transition-state theory with Eckart tunneling on PW6B95-D3(BJ)//ωB97X-D3(BJ) gives the gas-phase ligand exchange NbI5 + TiCl4 → NbClI4 + TiCl3I (remark: not checked against measurements; overstated, as the saddle lies below the reactants) a log10 of the rate constant in cm³ molecule⁻¹ s⁻¹ (100 °C, high-pressure limit) of -13.2, a log10 of the rate constant in cm³ molecule⁻¹ s⁻¹ (200 °C, high-pressure limit) of -13.7, a log10 of the rate constant in cm³ molecule⁻¹ s⁻¹ (300 °C, high-pressure limit) of -14.1 and a log10 of the rate constant in cm³ molecule⁻¹ s⁻¹ (400 °C, high-pressure limit) of -14.3.

transition-state theory with Eckart tunneling on CCSD(T)//ωB97X-D3(BJ) gives the gas-phase proton-transfer reaction RuCl2(CO)3 + HCOOH → Ru(HCOO)Cl(CO)3 + HCl (remark: the same calculation in ωB97M-V missed its lab check on rates; overstated, as the saddle lies below the reactants; its basis overbinds saddles with such heavy atoms, so the barrier is probably too low) a log10 of the rate constant in cm³ molecule⁻¹ s⁻¹ (100 °C, high-pressure limit) of -10.3, a log10 of the rate constant in cm³ molecule⁻¹ s⁻¹ (200 °C, high-pressure limit) of -11.3, a log10 of the rate constant in cm³ molecule⁻¹ s⁻¹ (300 °C, high-pressure limit) of -11.9 and a log10 of the rate constant in cm³ molecule⁻¹ s⁻¹ (400 °C, high-pressure limit) of -12.3.

transition-state theory with Eckart tunneling on PW6B95-D3(BJ)//ωB97X-D3(BJ) gives the gas-phase proton-transfer reaction Sn(OH)2Cl2 + H2O → Sn(OH)3Cl + HCl (remark: the same calculation in ωB97M-V missed its lab check on rates) a log10 of the rate constant in cm³ molecule⁻¹ s⁻¹ (100 °C, high-pressure limit) of -20.5, a log10 of the rate constant in cm³ molecule⁻¹ s⁻¹ (200 °C, high-pressure limit) of -19.1, a log10 of the rate constant in cm³ molecule⁻¹ s⁻¹ (300 °C, high-pressure limit) of -18.2 and a log10 of the rate constant in cm³ molecule⁻¹ s⁻¹ (400 °C, high-pressure limit) of -17.6.

transition-state theory with Eckart tunneling on r²SCAN-D4//ωB97X-D3(BJ) gives the gas-phase proton-transfer reaction SnClI3 + HI → SnI4 + HCl (remark: the same calculation in ωB97M-V missed its lab check on rates) a log10 of the rate constant in cm³ molecule⁻¹ s⁻¹ (100 °C, high-pressure limit) of -22.5, a log10 of the rate constant in cm³ molecule⁻¹ s⁻¹ (200 °C, high-pressure limit) of -20.6, a log10 of the rate constant in cm³ molecule⁻¹ s⁻¹ (300 °C, high-pressure limit) of -19.3 and a log10 of the rate constant in cm³ molecule⁻¹ s⁻¹ (400 °C, high-pressure limit) of -18.4.

transition-state theory with Eckart tunneling on PBE0-D3(BJ)//ωB97X-D3(BJ) gives the gas-phase proton-transfer reaction TaI5 + CH3CH2OH → Ta(CH3CH2O)I4 + HI (remark: the same calculation in ωB97M-V missed its lab check on rates) a log10 of the rate constant in cm³ molecule⁻¹ s⁻¹ (100 °C, high-pressure limit) of -13.7, a log10 of the rate constant in cm³ molecule⁻¹ s⁻¹ (200 °C, high-pressure limit) of -14.0, a log10 of the rate constant in cm³ molecule⁻¹ s⁻¹ (300 °C, high-pressure limit) of -14.1 and a log10 of the rate constant in cm³ molecule⁻¹ s⁻¹ (400 °C, high-pressure limit) of -14.2.

transition-state theory with Eckart tunneling on PW6B95-D3(BJ)//ωB97X-D3(BJ) predicts that the gas-phase oxidative addition Ir(hfac)(CO) + N2H4 → Ir(hfac)(NH2)2(CO) (hfac: hexafluoroacetylacetonate) (remark: the same calculation in ωB97M-V missed its lab check on rates; spin-contaminated; overstated, as the saddle lies below the reactants; may be far slower at low pressure) has a log10 of the rate constant in cm³ molecule⁻¹ s⁻¹ (100 °C, high-pressure limit) of -13.0, a log10 of the rate constant in cm³ molecule⁻¹ s⁻¹ (200 °C, high-pressure limit) of -13.3, a log10 of the rate constant in cm³ molecule⁻¹ s⁻¹ (300 °C, high-pressure limit) of -13.5 and a log10 of the rate constant in cm³ molecule⁻¹ s⁻¹ (400 °C, high-pressure limit) of -13.6.

transition-state theory with Eckart tunneling on PBE0-D3(BJ)//ωB97X-D3(BJ) predicts that the gas-phase abstraction Ti(N(CH3)2)2Cl2 + SiCl3 → Ti(N(CH3)2)2Cl + SiCl4 (remark: not checked against measurements; overstated, as the saddle lies below the reactants) has a log10 of the rate constant in cm³ molecule⁻¹ s⁻¹ (100 °C, high-pressure limit) of -16.0, a log10 of the rate constant in cm³ molecule⁻¹ s⁻¹ (200 °C, high-pressure limit) of -16.1, a log10 of the rate constant in cm³ molecule⁻¹ s⁻¹ (300 °C, high-pressure limit) of -16.1 and a log10 of the rate constant in cm³ molecule⁻¹ s⁻¹ (400 °C, high-pressure limit) of -16.1.

transition-state theory with Eckart tunneling on CCSD(T)//ωB97X-D3(BJ) gives the gas-phase proton-transfer reaction Al(CH3O)2(CH3) + CH3OH → Al(CH3O)3 + CH4 (remark: the same calculation in ωB97M-V missed its lab check on rates; overstated, as the saddle lies below the reactants) a log10 of the rate constant in cm³ molecule⁻¹ s⁻¹ (100 °C, high-pressure limit) of -13.8, a log10 of the rate constant in cm³ molecule⁻¹ s⁻¹ (200 °C, high-pressure limit) of -13.9, a log10 of the rate constant in cm³ molecule⁻¹ s⁻¹ (300 °C, high-pressure limit) of -14.0 and a log10 of the rate constant in cm³ molecule⁻¹ s⁻¹ (400 °C, high-pressure limit) of -14.0.

transition-state theory with Eckart tunneling on ωB97M-V//ωB97X-D3(BJ) gives the protonolysis reaction In(CH3)3 + (CH3)3CNH2 → In((CH3)3CNH)(CH3)2 + CH4 in the gas phase (remark: this method missed its lab check on rates) a log10 of the rate constant in cm³ molecule⁻¹ s⁻¹ (100 °C, high-pressure limit) of -24.3, a log10 of the rate constant in cm³ molecule⁻¹ s⁻¹ (200 °C, high-pressure limit) of -22.6, a log10 of the rate constant in cm³ molecule⁻¹ s⁻¹ (300 °C, high-pressure limit) of -21.4 and a log10 of the rate constant in cm³ molecule⁻¹ s⁻¹ (400 °C, high-pressure limit) of -20.5.

transition-state theory with Eckart tunneling on r²SCAN-D4//ωB97X-D3(BJ) predicts that the gas-phase ligand exchange InHF2 + SiH4 → InH2F + SiH3F (remark: not checked against measurements; overstated, as the saddle lies below the reactants) has a log10 of the rate constant in cm³ molecule⁻¹ s⁻¹ (100 °C, high-pressure limit) of -12.8, a log10 of the rate constant in cm³ molecule⁻¹ s⁻¹ (200 °C, high-pressure limit) of -12.8, a log10 of the rate constant in cm³ molecule⁻¹ s⁻¹ (300 °C, high-pressure limit) of -12.8 and a log10 of the rate constant in cm³ molecule⁻¹ s⁻¹ (400 °C, high-pressure limit) of -12.8.

transition-state theory with Eckart tunneling on PBE0-D3(BJ)//ωB97X-D3(BJ) gives the gas-phase addition RuO4 + HF → RuO3(OH)F (remark: not checked against measurements; may be far slower at low pressure) a log10 of the rate constant in cm³ molecule⁻¹ s⁻¹ (100 °C, high-pressure limit) of -27.1, a log10 of the rate constant in cm³ molecule⁻¹ s⁻¹ (200 °C, high-pressure limit) of -24.0, a log10 of the rate constant in cm³ molecule⁻¹ s⁻¹ (300 °C, high-pressure limit) of -22.0 and a log10 of the rate constant in cm³ molecule⁻¹ s⁻¹ (400 °C, high-pressure limit) of -20.5.

transition-state theory with Eckart tunneling on PBE0-D3(BJ)//ωB97X-D3(BJ) predicts that the gas-phase ligand exchange Ti(N(CH3)2)2Cl2 + SiH2Cl2 → Ti(N(CH3)2)Cl3 + SiH2ClN(CH3)2 (remark: not checked against measurements; a lower saddle may exist) has a log10 of the rate constant in cm³ molecule⁻¹ s⁻¹ (100 °C, high-pressure limit) of -19.6, a log10 of the rate constant in cm³ molecule⁻¹ s⁻¹ (200 °C, high-pressure limit) of -19.0, a log10 of the rate constant in cm³ molecule⁻¹ s⁻¹ (300 °C, high-pressure limit) of -18.6 and a log10 of the rate constant in cm³ molecule⁻¹ s⁻¹ (400 °C, high-pressure limit) of -18.3.

transition-state theory with Eckart tunneling on ωB97M-V//ωB97X-D3(BJ) predicts that the gas-phase proton-transfer reaction WOF4 + HBr → WOBrF3 + HF (remark: this method missed its lab check on rates) has a log10 of the rate constant in cm³ molecule⁻¹ s⁻¹ (100 °C, high-pressure limit) of -20.3, a log10 of the rate constant in cm³ molecule⁻¹ s⁻¹ (200 °C, high-pressure limit) of -18.8, a log10 of the rate constant in cm³ molecule⁻¹ s⁻¹ (300 °C, high-pressure limit) of -17.8 and a log10 of the rate constant in cm³ molecule⁻¹ s⁻¹ (400 °C, high-pressure limit) of -17.0.

transition-state theory with Eckart tunneling on r²SCAN-D4//ωB97X-D3(BJ) gives gas-phase ligand exchange between SiHBr3 and SiH4 to form SiH2Br2 and SiH3Br (remark: not checked against measurements) a log10 of the rate constant in cm³ molecule⁻¹ s⁻¹ (100 °C, high-pressure limit) of -37.5, a log10 of the rate constant in cm³ molecule⁻¹ s⁻¹ (200 °C, high-pressure limit) of -32.3, a log10 of the rate constant in cm³ molecule⁻¹ s⁻¹ (300 °C, high-pressure limit) of -28.9 and a log10 of the rate constant in cm³ molecule⁻¹ s⁻¹ (400 °C, high-pressure limit) of -26.4.

transition-state theory with Eckart tunneling on PW6B95-D3(BJ)//ωB97X-D3(BJ) predicts that the protolysis of Al(CH3CH(CH3)O)(CH3)2 by CH3SH in the gas phase, giving Al(CH3S)(CH3)2 and CH3CH(CH3)OH (remark: the same calculation in ωB97M-V missed its lab check on rates; overstated, as the saddle lies below the reactants) has a log10 of the rate constant in cm³ molecule⁻¹ s⁻¹ (100 °C, high-pressure limit) of -13.8, a log10 of the rate constant in cm³ molecule⁻¹ s⁻¹ (200 °C, high-pressure limit) of -13.5, a log10 of the rate constant in cm³ molecule⁻¹ s⁻¹ (300 °C, high-pressure limit) of -13.8 and a log10 of the rate constant in cm³ molecule⁻¹ s⁻¹ (400 °C, high-pressure limit) of -13.9.

transition-state theory with Eckart tunneling on PBE0-D3(BJ)//ωB97X-D3(BJ) gives InF3 + SiHCl3 → In(SiCl3)F2 + HF (silylation, gas phase) (remark: not checked against measurements) a log10 of the rate constant in cm³ molecule⁻¹ s⁻¹ (100 °C, high-pressure limit) of -24.3, a log10 of the rate constant in cm³ molecule⁻¹ s⁻¹ (200 °C, high-pressure limit) of -22.2, a log10 of the rate constant in cm³ molecule⁻¹ s⁻¹ (300 °C, high-pressure limit) of -20.8 and a log10 of the rate constant in cm³ molecule⁻¹ s⁻¹ (400 °C, high-pressure limit) of -19.8.